DFT (LDA) gives a neutral Pd vacancy (next to 4 Al and 8 Pd) in MoPd6Al in P4/mmm (32-atom cell) (remark: doubtful: the smearing may have much effect on the result) a net spin moment of the cell of 0.001 μB and a largest spin moment on one atom of 0.000 μB.
r2SCAN+D3(BJ) gives the point defect Zn_{In} in InGa₇Se₆S₂ in P3m1, #156 (1 out of 4) (remark: doubtful: the moment doesn't fit the electron count, so bands are partly filled on this k-mesh) a net spin moment of the cell of 0.776 μB and a largest spin moment on one atom of 0.076 μB.
DFT (LDA) gives the point defect N_{S} in MoSTe in P6₃mc, #186 (1 out of 8) (remark: doubtful: the moment doesn't fit the electron count, so bands are partly filled on this k-mesh) a net spin moment of the cell of 0.556 μB and a largest spin moment on one atom of 0.058 μB.
DFT (LDA) gives S substituting for O (2-fold site) in MgVO3 in Cmcm (1 in 24) a net spin moment of the cell of 8 μB and a largest spin moment on one atom of 1.167 μB.